Compound, System, Method, Remark, Net spin moment (charge state -1) [μB], "Shortest distance across the vacancy, Mo-Mo (charge state -1) [Å]", "Largest Hirshfeld spin of one atom, on Mo (charge state -1) [μB]"
"S vacancy near the interface between amorphous Al₂O₃ and monolayer MoS₂, Al₂O₃ on top", "1.5 Å into monolayer MoS₂ from interface 1, site bonded to 3 Mo", HSE06+D3(BJ), one site in one model; a broken-symmetry spin state, 1, 3.08, 0.64